Simulation summary

* YNi2Ge2 in I4/mmm, wavelength: 633, thickness: 10: r2SCAN meta-GGA C* 1, solar absorptance of a flat surface 45 %, visible light transmittance of a 10 nm thick film 40 %, hyperbolic window width ΔE 0.00 eV